At the HSE06-D3(BJ) on r²SCAN+rVV10 geometries level, one O2 molecule on free-standing graphene with a divacancy whose 4 rim atoms are replaced by O (remark: r2SCAN+rVV10 missed its lab check on the few such cases measured; may not be converged; one such state, which may not be the lowest) shows an energy with respect to the free gas in the chemisorbed configuration of 0.59 eV.
According to rev-vdW-DF2 on r²SCAN+rVV10 geometries, one O$_2$ molecule on suspended monolayer 1H-MoS$_2$ with a single-ring hole, three Mo and three S columns in top view removed (remark: r2SCAN+rVV10 missed its lab check on the few such cases measured; the empty sheet may be in a higher spin state; one such state, which may not be the lowest) has a dissociative chemisorption energy relative to the free gas molecule of -6.71 eV.